Computed values

| crystal | space group | system | theory | remark | result |
|---|---|---|---|---|---|
| W₂MoSe₂Te₄ | #156 | neutral Te vacancy (V_{Te}) (site 4 of 4), 36-site supercell, all Δμ = 0 relative to the elemental phases | r2SCAN+rVV10 | - | E_f 2.5 eV |
| Y₃FeAl₃Sn₂ | #189 | neutral Al vacancy (V_{Al}), cell size N_atoms = 27 | r2SCAN meta-GGA | - | mean outward relaxation of the nearest neighbours around the defect 0.009 Å; maximum atomic displacement in the host lattice 0.188 Å |
| SnZrBr₆ | #12 | ultrathin sheet, layer count 2 | MGGAC | - | calculated band-gap energy 2.2 eV |
| Pt₄GeSi | #123 | neutral Pt on the Ge site (Pt_{Ge}), cell size N_atoms = 24 | BEEF-vdW | - | electronic DOS in a window of about ±0.4 eV centered on the Fermi energy 0.406 states/eV per atom |
| YCu₄ | #139 | (001) face, 4.4 Å thin film | r2SCAN+D3(BJ)-ATM | - | specific surface energy 1.4 J m-2 |
| Pb₂CdSe₂Te | #71 | (010) face, 9.1 Å thin film | r2SCAN meta-GGA | - | ⟨dNN⟩ 2.937 Å; slab thickness between the outermost nuclei 6.198 Å; separation of the closest pair of atoms 2.892 Å |
| L1₂-ordered Pt₃Ag | - | Ag-site Lu (Lu_{Ag}), substituted fraction x = 1/8 | rev-vdW-DF2 | - | electronic DOS in a window of about ±0.4 eV centered on the Fermi energy 0.837 states/eV per atom |
| RhPtNi₂Ge₂ | #99 | Ge-site Al (Al_{Ge}) (next to 4 Ni, 4 Pt and 1 Rh), with 25% aluminum | TPSS | - | electronic DOS in a window of about ±0.4 eV centered on the Fermi energy 0.587 states/eV per atom |
| ZrRuAl | #189 | (101̄0) face, 8.4 Å thin film | r2SCAN+SOC | - | E_vac − EF 3.8 eV |
| Pd3Au7 | C2/m | Pt substituting for Au (site 3 of 4), 7.14% Pt | HSE06 hybrid DFT | - | electronic DOS in a window of about ±0.4 eV centered on the Fermi energy 0.259 states/eV per atom |
| Cu₅In | #189 | (101̄0) face, 11.9 Å thin film | r2SCAN meta-GGA | - | calculated band-gap energy 0.0 eV |
| CsRb₂Ag₃As₂ | #166 | - | rSCAN | - | formation energy -0.4 eV atom⁻¹ |
| Ru₂RhAl₃ | #123 | (110) face, 6.3 Å thin film | HSE06 hybrid DFT | - | electronic DOS in a window of about ±0.2 eV centered on the Fermi energy 0.326 states/eV per atom |
| Mn₂B | #140 | - | DFT-LDA | - | electronic DOS in a window of about ±0.4 eV centered on the Fermi energy 0.979 states/eV per atom |
| CdZn₇S₈ | #6 | S-site As (As_{S}) (site 6 of 8), substituted fraction x = 1/16 | DFT (PBEsol) | doubtful | cell spin magnetic moment 0.333 μB; max. atomic spin moment ms 0.096 μB |
| Ta₄Mo₃ | #12 | (100) face, 10.1 Å thin film | SCAN+rVV10 | - | electronic DOS in a window of about ±0.2 eV centered on the Fermi energy 0.817 states/eV per atom |
| Nb₄O₅ | #137 | Nb-site Mg (Mg_{Nb}), substituted fraction x = 1/16 | r2SCAN meta-GGA | - | substitution energy E_sub 0.2 eV |
| LiLuPdGe | #216 | Lu-site Zr (Zr_{Lu}), substituted fraction x = 1/8 | HSE06 hybrid DFT | doubtful: it includes the strain energy of another functional's geometry | substitution energy E_sub 1.0 eV |
| ZnTe | P6422 | Sn substituting for Te, 1 in 12 | DFT (PBEsol) | doubtful | cell spin magnetic moment 0.207 μB; max. atomic spin moment ms 0.035 μB |
| MgCd₂SSe₂ | #36 | (010) face, 7.3 Å thin film | PBEsol+D3 | doubtful: it includes the strain energy of another functional's geometry | specific surface energy 0.5 J m-2 |
| Na2ScSbTe4 | P2/m | Ti substituting for Sb, 1 in 4 | PET-OMat-S (machine-learned potential) | - | substitution energy E_sub -1.2 eV |
| Ba₂Pd₆CuP | #166 | (101̄0) face, 7.8 Å thin film | r2SCAN meta-GGA | - | E_vac − EF 3.6 eV |
| CrB-type YSi | - | (001) face, 17.1 Å thin film | DFT (PBEsol) | - | E_vac − EF 3.2 eV |
| Rh₂O₃ | #60 | (100) face, 14.5 Å thin film | r2SCAN+SOC | - | E_vac − E_CBM 3.9 eV |
| TiV₃ | #129 | (101) face, 8.7 Å thin film | HSE06 hybrid DFT | - | calculated band-gap energy 0.0 eV |
| Mg4RhAu2Ag | R-3m | - | r2SCAN+SOC | - | electronic DOS in a window of about ±0.2 eV centered on the Fermi energy 0.317 states/eV per atom |
| MgLaNO | #29 | - | GAM | - | calculated maximum gap around the Fermi energy 1.519 eV; calculated energy gap between occupied and unoccupied states 1.519 eV |
| AcSCl | F-43m | (110) surface, 7.4 Å film | r2SCAN meta-GGA | - | E_vac − E_CBM 1.4 eV |
| Ge₆TeSe₅ | #8 | (010) face, 11.9 Å thin film | rev-vdW-DF2 | - | E_vac − E_CBM 4.3 eV |
| Zr₂MoSi₂ | #127 | - | HSE06 hybrid DFT | - | volume 17 Å^3/atom |
| Ti₄Nb₃Pt₂ | #164 | (101̄0) face, 7.7 Å thin film | DFT-LDA | - | E_vac − EF 4.1 eV |
| fct CoPt | - | Pt-site In (In_{Pt}), with 25% indium | r2SCAN meta-GGA | - | unit-cell parameter a 2.702 Å; length of lattice vector c 3.843 Å; mean dopant–neighbour distance over the 12 closest atoms 2.707 Å; volumetric strain based on volume per atom 5.033 % |